Computed values

scalar-relativistic CCSD(T) gives the Cd–Ba pair (neutral atoms, isolated) (most stable electronic state found, E = 0 for the dissociated atoms) (remark: not checked against measurements) a potential energy of interaction with the atoms 0.45 Å apart of 4877.2 eV, a potential energy of interaction with the atoms 0.5 Å apart of 3600.8 eV, a potential energy of interaction with the atoms 0.7 Å apart of 1187.6 eV, a potential energy of interaction with the atoms 0.8 Å apart of 748.5 eV, a potential energy of interaction with the atoms 0.9 Å apart of 473.6 eV and a potential energy of interaction with the atoms 1 Å apart of 299.6 eV.
scalar-relativistic PBE0 predicts that the Ar–Cr pair (neutral atoms, isolated) (most stable electronic state found, E = 0 for the dissociated atoms) (remark: not checked against measurements) has a potential energy of interaction with the atoms 1.8 Å apart of 3.852 eV, a potential energy of interaction with the atoms 2 Å apart of 1.833 eV, a potential energy of interaction with the atoms 2.2 Å apart of 0.927 eV, a potential energy of interaction with the atoms 2.4 Å apart of 0.504 eV, a potential energy of interaction with the atoms 2.6 Å apart of 0.292 eV and a potential energy of interaction with the atoms 2.8 Å apart of 0.176 eV.
scalar-relativistic r²SCAN predicts that an isolated pair of neutral C and Pb atoms (lowest electronic state found, relative to the separate atoms) (remark: not checked against measurements) has a potential energy of interaction with the atoms 0.5 Å apart of 808.8 eV, a potential energy of interaction with the atoms 0.6 Å apart of 455.9 eV and a potential energy of interaction with the atoms 0.7 Å apart of 264.8 eV.
scalar-relativistic PBE0 predicts that the Ar–Rh pair (neutral atoms, isolated) (most stable electronic state found, E = 0 for the dissociated atoms) (remark: not checked against measurements) has a potential energy of interaction with the atoms 1.2 Å apart of 46.48 eV, a potential energy of interaction with the atoms 1.3 Å apart of 30.46 eV, a potential energy of interaction with the atoms 1.4 Å apart of 19.98 eV, a potential energy of interaction with the atoms 1.5 Å apart of 13.05 eV, a potential energy of interaction with the atoms 1.6 Å apart of 8.473 eV and a potential energy of interaction with the atoms 1.8 Å apart of 3.230 eV.
scalar-relativistic Hartree-Fock gives an isolated pair of neutral Cl and Se atoms (lowest electronic state found, relative to the separate atoms) (remark: not checked against measurements) a potential energy of interaction with the atoms 1.1 Å apart of 71.00 eV, a potential energy of interaction with the atoms 1.2 Å apart of 45.62 eV, a potential energy of interaction with the atoms 1.3 Å apart of 28.56 eV, a potential energy of interaction with the atoms 1.4 Å apart of 17.31 eV, a potential energy of interaction with the atoms 1.5 Å apart of 9.993 eV and a potential energy of interaction with the atoms 1.6 Å apart of 5.314 eV.
scalar-relativistic ωB97M-V predicts that the He–Bi pair (neutral atoms, isolated) (most stable electronic state found, E = 0 for the dissociated atoms) (remark: not checked against measurements; lacks spin-orbit coupling, which matters here) has a potential energy of interaction with the atoms 1.2 Å apart of 12.97 eV, a potential energy of interaction with the atoms 1.3 Å apart of 8.837 eV, a potential energy of interaction with the atoms 1.4 Å apart of 6.162 eV, a potential energy of interaction with the atoms 1.5 Å apart of 4.424 eV, a potential energy of interaction with the atoms 1.6 Å apart of 3.291 eV and a potential energy of interaction with the atoms 1.8 Å apart of 2.068 eV.
scalar-relativistic MP2 predicts that the Cr–Ge pair (neutral atoms, isolated) (most stable electronic state found, E = 0 for the dissociated atoms) (remark: not checked against measurements) has a potential energy of interaction with the atoms 1.2 Å apart of 38.43 eV, a potential energy of interaction with the atoms 1.3 Å apart of 25.78 eV, a potential energy of interaction with the atoms 1.4 Å apart of 16.34 eV, a potential energy of interaction with the atoms 1.5 Å apart of 10.28 eV, a potential energy of interaction with the atoms 1.6 Å apart of 6.312 eV and a potential energy of interaction with the atoms 1.8 Å apart of 1.979 eV.
scalar-relativistic PBE0 predicts that the Lu–Pt pair (neutral atoms, isolated) (most stable electronic state found, E = 0 for the dissociated atoms) (remark: not checked against measurements) has a potential energy of interaction with the atoms 1 Å apart of 276.0 eV.
scalar-relativistic LDA predicts that the Br–Bi pair (neutral atoms, isolated) (most stable electronic state found, E = 0 for the dissociated atoms) (remark: not checked against measurements) has a potential energy of interaction with the atoms 0.35 Å apart of 9914.3 eV, a potential energy of interaction with the atoms 0.4 Å apart of 6852.3 eV, a potential energy of interaction with the atoms 0.45 Å apart of 4827.4 eV, a potential energy of interaction with the atoms 0.5 Å apart of 3444.6 eV, a potential energy of interaction with the atoms 0.6 Å apart of 1870.1 eV and a potential energy of interaction with the atoms 0.7 Å apart of 1095.3 eV.
scalar-relativistic Hartree-Fock gives the H–P pair (neutral atoms, isolated) (most stable electronic state found, E = 0 for the dissociated atoms) (remark: not checked against measurements) a potential energy of interaction with the atoms 0.6 Å apart of 36.20 eV, a potential energy of interaction with the atoms 0.7 Å apart of 20.67 eV, a potential energy of interaction with the atoms 0.8 Å apart of 11.08 eV, a potential energy of interaction with the atoms 0.9 Å apart of 5.197 eV, a potential energy of interaction with the atoms 1 Å apart of 1.653 eV and a potential energy of interaction with the atoms 1.1 Å apart of -0.418 eV.
scalar-relativistic LDA gives the Na–Pb pair (neutral atoms, isolated) (most stable electronic state found, E = 0 for the dissociated atoms) (remark: not checked against measurements; lacks spin-orbit coupling, which matters here) a potential energy of interaction with the atoms 0.9 Å apart of 183.3 eV, a potential energy of interaction with the atoms 1 Å apart of 117.8 eV, a potential energy of interaction with the atoms 1.1 Å apart of 75.73 eV, a potential energy of interaction with the atoms 1.2 Å apart of 49.17 eV, a potential energy of interaction with the atoms 1.3 Å apart of 32.37 eV and a potential energy of interaction with the atoms 1.4 Å apart of 21.59 eV.
scalar-relativistic MP2 gives an isolated pair of neutral Ga and Tc atoms (lowest electronic state found, relative to the separate atoms) (remark: not checked against measurements) a potential energy of interaction with the atoms 1.3 Å apart of 36.83 eV, a potential energy of interaction with the atoms 1.4 Å apart of 23.25 eV, a potential energy of interaction with the atoms 1.5 Å apart of 14.37 eV, a potential energy of interaction with the atoms 1.6 Å apart of 8.246 eV, a potential energy of interaction with the atoms 1.8 Å apart of 2.203 eV and a potential energy of interaction with the atoms 2 Å apart of -0.084 eV.
scalar-relativistic LDA predicts that the Zr–In pair (neutral atoms, isolated) (most stable electronic state found, E = 0 for the dissociated atoms) (remark: not checked against measurements) has a potential energy of interaction with the atoms 1.3 Å apart of 64.58 eV, a potential energy of interaction with the atoms 1.4 Å apart of 43.47 eV, a potential energy of interaction with the atoms 1.5 Å apart of 29.08 eV, a potential energy of interaction with the atoms 1.6 Å apart of 19.22 eV, a potential energy of interaction with the atoms 1.8 Å apart of 7.529 eV and a potential energy of interaction with the atoms 2 Å apart of 2.056 eV.
scalar-relativistic LDA predicts that the Sn–Re pair (neutral atoms, isolated) (most stable electronic state found, E = 0 for the dissociated atoms) (remark: not checked against measurements) has a potential energy of interaction with the atoms 0.4 Å apart of 8217.8 eV, a potential energy of interaction with the atoms 0.45 Å apart of 5678.6 eV, a potential energy of interaction with the atoms 0.5 Å apart of 4048.3 eV, a potential energy of interaction with the atoms 0.6 Å apart of 2208.2 eV, a potential energy of interaction with the atoms 0.7 Å apart of 1261.9 eV and a potential energy of interaction with the atoms 0.8 Å apart of 739.5 eV.
scalar-relativistic MP2 gives an isolated pair of neutral Ne and S atoms (lowest electronic state found, relative to the separate atoms) (remark: not checked against measurements) a potential energy of interaction with the atoms 1.4 Å apart of 6.387 eV, a potential energy of interaction with the atoms 1.5 Å apart of 4.666 eV, a potential energy of interaction with the atoms 1.6 Å apart of 3.573 eV, a potential energy of interaction with the atoms 1.8 Å apart of 2.438 eV, a potential energy of interaction with the atoms 2 Å apart of 1.315 eV and a potential energy of interaction with the atoms 2.2 Å apart of 0.642 eV.
scalar-relativistic r²SCAN gives the Zr–Cs pair (neutral atoms, isolated) (most stable electronic state found, E = 0 for the dissociated atoms) (remark: not checked against measurements; r2SCAN's free Zr atom has a configuration that isn't the lowest in CCSD(T)) a potential energy of interaction with the atoms 3 Å apart of -0.485 eV.
scalar-relativistic PBE0 predicts that an isolated pair of neutral Ca atoms (lowest electronic state found, relative to the separate atoms) (remark: not checked against measurements) has a potential energy of interaction with the atoms 0.5 Å apart of 883.2 eV, a potential energy of interaction with the atoms 0.6 Å apart of 535.7 eV, a potential energy of interaction with the atoms 0.7 Å apart of 336.3 eV, a potential energy of interaction with the atoms 0.8 Å apart of 208.6 eV, a potential energy of interaction with the atoms 0.9 Å apart of 133.1 eV and a potential energy of interaction with the atoms 1 Å apart of 91.53 eV.
scalar-relativistic CCSD(T) gives the V–Zr pair (neutral atoms, isolated) (most stable electronic state found, E = 0 for the dissociated atoms) (remark: not checked against measurements) a potential energy of interaction with the atoms 0.9 Å apart of 178.9 eV, a potential energy of interaction with the atoms 1 Å apart of 108.6 eV, a potential energy of interaction with the atoms 1.1 Å apart of 65.37 eV, a potential energy of interaction with the atoms 1.2 Å apart of 38.90 eV, a potential energy of interaction with the atoms 1.3 Å apart of 22.32 eV and a potential energy of interaction with the atoms 1.4 Å apart of 11.96 eV.
scalar-relativistic r²SCAN gives an isolated pair of neutral Zn and Te atoms (lowest electronic state found, relative to the separate atoms) (remark: not checked against measurements) a potential energy of interaction with the atoms 1.3 Å apart of 41.03 eV, a potential energy of interaction with the atoms 1.4 Å apart of 26.13 eV, a potential energy of interaction with the atoms 1.5 Å apart of 16.45 eV, a potential energy of interaction with the atoms 1.6 Å apart of 10.07 eV, a potential energy of interaction with the atoms 1.8 Å apart of 3.079 eV and a potential energy of interaction with the atoms 2 Å apart of 0.170 eV.
scalar-relativistic PBE0 gives the Ca–As pair (neutral atoms, isolated) (most stable electronic state found, E = 0 for the dissociated atoms) (remark: not checked against measurements) a potential energy of interaction with the atoms 1.1 Å apart of 74.77 eV, a potential energy of interaction with the atoms 1.2 Å apart of 48.94 eV, a potential energy of interaction with the atoms 1.3 Å apart of 32.30 eV, a potential energy of interaction with the atoms 1.4 Å apart of 21.57 eV, a potential energy of interaction with the atoms 1.5 Å apart of 14.56 eV and a potential energy of interaction with the atoms 1.6 Å apart of 9.759 eV.
scalar-relativistic ωB97M-V predicts that the Nb–Hf pair (neutral atoms, isolated) (most stable electronic state found, E = 0 for the dissociated atoms) (remark: not checked against measurements; lacks spin-orbit coupling, which matters here) has a potential energy of interaction with the atoms 1.8 Å apart of 0.726 eV, a potential energy of interaction with the atoms 2 Å apart of -1.693 eV and a potential energy of interaction with the atoms 2.2 Å apart of -2.138 eV.
scalar-relativistic Hartree-Fock gives a single gas-phase pair of neutral O atoms (most stable electronic state found, E = 0 for the dissociated atoms) (remark: not checked against measurements) a potential energy of interaction with the atoms 0.07 Å apart of 8414.3 eV, a potential energy of interaction with the atoms 0.1 Å apart of 5025.3 eV, a potential energy of interaction with the atoms 0.125 Å apart of 3526.7 eV, a potential energy of interaction with the atoms 0.15 Å apart of 2584.2 eV, a potential energy of interaction with the atoms 0.2 Å apart of 1526.1 eV and a potential energy of interaction with the atoms 0.25 Å apart of 995.6 eV.
scalar-relativistic CCSD(T) gives the V–Pd pair (neutral atoms, isolated) (most stable electronic state found, E = 0 for the dissociated atoms) (remark: not checked against measurements; less sure, as one determinant describes the pair poorly) a potential energy of interaction with the atoms 1.8 Å apart of -0.150 eV and a potential energy of interaction with the atoms 2 Å apart of -1.741 eV.
scalar-relativistic ωB97M-V gives the Ti–W pair (neutral atoms, isolated) (most stable electronic state found, E = 0 for the dissociated atoms) (remark: not checked against measurements; lacks spin-orbit coupling, which matters here) a potential energy of interaction with the atoms 1 Å apart of 125.9 eV, a potential energy of interaction with the atoms 1.1 Å apart of 74.86 eV, a potential energy of interaction with the atoms 1.2 Å apart of 43.87 eV, a potential energy of interaction with the atoms 1.3 Å apart of 24.80 eV, a potential energy of interaction with the atoms 1.4 Å apart of 13.27 eV and a potential energy of interaction with the atoms 1.5 Å apart of 6.486 eV.